{"formula": "amorphous HfO2 with 6.7 OH per nm²", "case": "Al atom (in CH4AlO; bonded to O and C, and to 2 O of the surface) of the adsorbed product of the step O-AlMe2* + H2O → O-AlMe(OH)* + CH4 (earlier: AlMe3 monomer binds at O-H and loses Me as CH4), coverage 0.84 per nm²", "xc": "r²SCAN+rVV10", "remark": "one small patch, and a learned potential made the glass; the product may have lower forms", "bond length Al-O [Å]": 1.84, "bond length Al-C [Å]": 1.94, "shortest bond length Al-O (to the surface) [Å]": 1.79, "longest bond length Al-O (to the surface) [Å]": 1.82, "height above the adsorbate-free surface's top heavy atom [Å]": -0.7}